According to r2SCAN on r2SCAN+rVV10 geometries, a free-standing (101) film of 8 cation layers cut from polar orthorhombic (Pca21) ZrO2 (polar axis c, 1×2 cell, with 1 × (OH⁻ added on the positive face and H⁺ added on the negative face) per 74 Å² cell) (remark: not checked against measurements; includes the effect of the field from its faces' net charge) has an excess energy per surface area (mean of both faces, relative to the crystal and free H2O at 0 K) of 1.504 J/m², an energy relative to the bulk monoclinic (P21/c) phase and free H2O at 0 K of 485.1 meV per cation and an energy change from the bare film (per pair of charges put on the faces, taking up H2O, negative if favorable) of -3.674 eV.
According to LDA on r2SCAN+rVV10 geometries, a free-standing (111) film of 2 cation layers cut from polar orthorhombic (Pca21) HfO2 (polar axis c, 1×2 cell, with 1 × (O²⁻ added on the positive face and O²⁻ taken off on the negative face) per 90 Å² cell, faces named by its polarization as cut) (remark: not checked against measurements; the film left that phase as it relaxed, and what it became depends on the search) has an excess energy per surface area (mean of both faces, relative to the crystal) of 1.546 J/m², an energy relative to the bulk monoclinic (P21/c) phase of 1131.9 meV per cation, an energy change from the bare film (per pair of charges put on the faces, negative if favorable) of 0.226 eV and a vacuum level at the polarization's positive face minus that at its negative face of -0.46 eV.
According to HSE06 on r2SCAN+rVV10 geometries, a slab model of the tetragonal Hf0.5Zr0.5O2 (001) surface (P42/nmc, free-standing, 6 cation layers) (indexed on a 3.6 × 3.6 × 5.2 Å cell, Hf and Zr in alternate planes, with 1 × (O replaced by 2 Cl) on each face per 26 Å² cell) (remark: not checked against measurements; the film left that phase as it relaxed, and what it became depends on the search) has an excess energy per surface area (mean of both faces, relative to the crystal and free HCl and H2O at 0 K) of 0.458 J/m², an energy relative to the bulk monoclinic (P21/c) phase and free HCl and H2O at 0 K of 246.3 meV per cation, an energy change from the bare film (per O replaced by 2 Cl, taking up HCl and giving off H2O, negative if favorable) of -1.345 eV and a magnitude of the difference between its faces' vacuum levels of 0.00 eV.